[RPBE + dilute-defect thermodynamics] ZrSi2 (Cmcm), 0.2 at.% excess Zr (remark: the same calculation in r2SCAN missed its lab check on diffusion in compounds; a lower path may exist): Ea,eff for V_Zr-mediated diffusion along [001] at 300 °C (formation + migration) = 7.98 eV, Q_eff for c-axis diffusion via divacancies at 300 °C, E_f + Em = 5.35 eV, effective activation energy of Zr interstitial diffusion along the c axis at 300 °C (formation + migration) = 4.29 eV
[PBEsol + dilute-defect thermodynamics] ZrSi (Cmcm), 0.2 at.% excess Si (remark: the same calculation in r2SCAN missed its lab check on diffusion in compounds; a lower path may exist): Ea,eff for V_Zr-mediated diffusion along [001] at 300 °C (formation + migration) = 4.33 eV, effective activation energy for diffusion along c via the Si antisite-vacancy pair at 300 °C (formation + migration) = 3.48 eV, effective activation energy of Zr interstitial diffusion along the c axis at 300 °C (formation + migration) = 10.62 eV